{"formula": "hydroxyl-terminated bixbyite In2O3(111) with 3.4 bridging OH groups per square nanometer", "case": "surface In atom (bonded to 5 O; 1.5 Å below the adsorbate-free surface's top heavy atom) beside the adsorbed product of the step O-H* + InMe3 → O-InMe2* + CH4, at a coverage of 0.56/nm²", "xc": "PBEsol ΔSCF on r²SCAN+rVV10 geometries", "remark": "its lab check passed, but had no case like this; its calibration, in a metal, may not carry over; the product may have lower forms", "core-level In 3d5/2 binding energy (from the vacuum level of the adsorbate-free surface, calibrated to one measured line) [eV]": 448.66}
{"formula": "4H-SiC(0001), with one OH on each top Si atom", "case": "ordered monolayer of the silanetriol C12H12O3Si (O-H* + R-Si(OH)3 → O-Si(OH)2R* + H2O, R = biphenyl-4-yl)", "xc": "r²SCAN+rVV10 on rev-vdW-DF2 geometries", "remark": "not checked against measurements; on the hexagonally stacked one of this polytype's two terraces; the silanes aren't cross-linked; a small difference, which magnifies errors", "reaction energy per added molecule (on going from 3.49 to 4.07 per nm², negative if favourable) [eV]": 0.4}
{"formula": "SiMe3(NHSiMe3) adsorbed on hydroxylated monoclinic HfO2(001), with 7.6 bridging OH per nm²", "case": "associative (non-dissociative) adsorption at 0.95 nm⁻²", "xc": "RPBE-D3//r²SCAN+rVV10", "remark": "not checked against measurements", "adsorption energy (negative if bound) [eV]": -1.01}
{"formula": "diamond(111), with one H on each top C atom", "case": "ordered monolayer of the alkene C14H28 (C-H* + R-CH=CH2 → C-CH2CH2R*, R = dodecyl), 3.65 molecules per nm², 1 per cell", "xc": "rev-vdW-DF2", "number of gauche bonds in the tails [per cell]": 0, "mean number of bonds to the surface [per molecule]": 1, "bond length from the molecule's C to the surface's C [Å]": 1.58}
{"formula": "amorphous InGaZnO4 with 6.9 OH per nm²", "case": "band of the Si-O stretch of OH bonded to Si (mixed with the Si-O stretch of O bonded to Ga and Si; one mode per cell) at the reacting site after the step O-Si(SiCl3)Cl2* + H2O → O-Si(SiCl3)Cl(OH)* + HCl (earlier: Si2Cl6 binds at O-H and loses Cl as HCl; SiCl3 = trichlorosilyl), 1.2 nm² cell", "xc": "r²SCAN+rVV10", "remark": "one small patch, and a learned potential made the glass; the product may have lower forms", "mean length of the stretching bonds [Å]": 1.604, "Cartesian force constant between the bond's two atoms (along the bond) [eV/Å²]": 31.2, "share of the named motion in the band [%]": 59}
{"formula": "O-deficient site (V_O) with added N close to the a-ZrO2/a-Al2O3 interface", "case": "a-Al2O3 side of interface 1, d = 0.1 Å", "xc": "HISS", "remark": "one site in one model; includes a wider rearrangement of the stack; a lower structure may be missing; not checked against measurements", "binding energy (positive if bound) relative to a free N atom (charge +2 before and after) [eV]": 1.73, "binding energy (positive if bound) relative to a free N atom (Fermi level at mid-gap of amorphous ZrO2) [eV]": 2.87}
{"formula": "oxidation of GeH3-H at its Ge-H bond by NH3-containing aqueous H2O2", "case": "one-step oxidation mechanism, with 3 additional explicit waters, etchant as a preformed complex at 1 M", "xc": "ωB97M-V/SMD//B3LYP-D4", "remark": "this method missed its lab check; the change with temperature is unreliable; B3LYP-D4 and ωB97M-V disagree, so the saddle may be misplaced; probably too high, as this functional overestimates saddles with a long O-O bond; ωB97M-V's barriers for Ge and SiGe are far above those from measured etch rates", "Gibbs energy barrier at 80 °C (largest rise from the reactants or any minimum reached first) [kJ/mol]": 172.0, "log10 of the Eyring rate per bond in s⁻¹ (80 °C, 1 mol/L of preassociated etchant)": -12.6}
{"formula": "wurtzite ZnO", "sg": "P63mc", "case": "Cu on Zn's site next to interstitial Li, charge +1, C1 symmetry, local vibrational mode: the highest of 2, mainly a stretch of O-Li", "xc": "r²SCAN", "remark": "may lie within the host's longitudinal optical band", "share of the mode's kinetic energy (on the defect's Li)": 0.38, "share of the mode's kinetic energy (on an O 1.88 Å from the defect's Li)": 0.34, "angle of the motion from the c axis (for the defect's Li) [degrees]": 66}
{"formula": "a-In–Ga–Zn–O with cation ratio In:Ga:Zn = 3:1:1", "case": "In atom (bonded to 5 O; 2.91 Å from the defect) at an O vacancy holding one H (charge -1; as H on metal; the missing O was bonded to 2 In, 1 Ga and 1 Zn; nearest metals Zn at 2.0 Å, Ga at 2.1 Å, In at 2.3 Å, In at 2.5 Å and In at 3.2 Å)", "xc": "LAK on r²SCAN geometries", "remark": "such values missed their lab check, which had only other elements; a learned potential made the glass; it may ionize in a larger cell; metals trap two of the electrons, and in HSE06 such forms are almost never as stable as charge +1", "quadrupole coupling C_Q of ¹¹⁵In [MHz]": -103}
{"formula": "monoclinic zirconium oxide", "sg": "P2_1/c", "case": "La–C defect pair (La_Zr–C_O), charge 0, spin 1/2, on the O site with 4 Zr at a mean 2.21 Å, about C1 symmetry, nucleus: Zr with 6 O at 2.03 to 2.22 Å and 1 C at 2.54 Å, 2.54 Å from the atom with the most spin", "xc": "r²SCAN on HSE06 geometries", "remark": "the isotropic part is numerically unsure by about 3 MHz; the isotropic part lacks core polarization; in a test radical the isotropic part was over 25% off the all-electron value", "isotropic ⁹¹Zr hyperfine coupling a [MHz]": -45.9}
{"formula": "orthorhombic MgO2Zn", "sg": "Pmc2_1", "case": "Mn atom occupying a Mg lattice site (Mn_Mg), chemically ordered alloy", "xc": "DD-RSH-CAM", "remark": "less sure for a partly filled d or f shell; the host's gap may be too wide; this method missed its lab check", "transition level above valence band (+2/+1) [eV]": 0.88, "transition level below conduction band (+2/+1) [eV]": 4.85, "transition level above valence band (+1/0) [eV]": 2.39, "transition level below conduction band (+1/0) [eV]": 3.34}
{"formula": "B-tantalum(V) oxide", "case": "As atom occupying an O lattice site (As_O), site 8f (2 × Ta, mean bond length 1.92 Å)", "xc": "HSE", "remark": "not checked against measurements", "highest stable charge [e]": 7}
{"formula": "a-In–Ga–Zn–O with cation ratio In:Ga:Zn = 1:2:1", "case": "O atom (bonded to 1 In, 1 Ga and 2 Zn at 1.89 to 2.30 Å), melt-quench model no. 7, without defects", "xc": "r²SCAN with semicore states", "remark": "such values missed their lab check; a learned potential made the glass", "quadrupole coupling C_Q of ¹⁷O [MHz]": -3.42}
{"formula": "Si-N bond breaking by H2O (H3PO4-assisted, aqueous, Si3N4 cluster model SiF3-NHSiF3)", "case": "associative attack at 1 molar etchant, with 3 more water molecules included explicitly", "xc": "r²SCAN-D4/SMD//B3LYP-D4", "remark": "this method missed its lab check", "Gibbs energy of the reactant complex relative to the separated reactants (25 °C) [kJ/mol]": 13.3, "Gibbs energy of the first intermediate relative to the separated reactants (adduct, 25 °C) [kJ/mol]": -10.1, "Gibbs energy of the second transition state relative to the separated reactants (Si-O forms and H transfer, 25 °C) [kJ/mol]": 25.8, "Gibbs energy of the second intermediate relative to the separated reactants (adduct, 25 °C) [kJ/mol]": 2.8, "Gibbs energy of the third transition state relative to the separated reactants (2 H transfers, 25 °C) [kJ/mol]": 19.3, "Gibbs energy of the third intermediate relative to the separated reactants (adduct, 25 °C) [kJ/mol]": -19.9}
{"formula": "amorphous In-Ga oxide (In:Ga = 3:1)", "case": "O atom (bonded to 4 In; 2.77 Å from the defect) (the higher in coupling of 2 such) at an O vacancy holding two H (charge +2; as one H on metal and a hydroxyl; the missing O was bonded to 3 In and 1 Ga; nearest metals In at 2.1 Å, Ga at 2.2 Å, In at 2.2 Å, In at 2.5 Å and In at 3.4 Å)", "xc": "r²SCAN", "remark": "such values missed their lab check; a learned potential made the glass", "quadrupole coupling C_Q of ¹⁷O [MHz]": 2.49, "field-gradient asymmetry η": 0.56}
{"formula": "reaction Rh(EtCp)(chd)* → Rh(cyclo[C(CHCH3)CHCHCHCH])(chd)* + H* on Rh(100)", "case": "chd: 1,3-cyclohexadiene", "xc": "harmonic transition-state theory on r²SCAN+rVV10//rev-vdW-DF2", "remark": "the same calculation in rev-vdW-DF2 missed its lab check on barriers; a bond is so stretched that an adsorbate may be little more than its pieces; an adsorbate's ring lies on the surface, and has nearly left its metal", "log10 of the backward rate constant in s⁻¹ (300 °C, per site at unit coverages)": -20.0}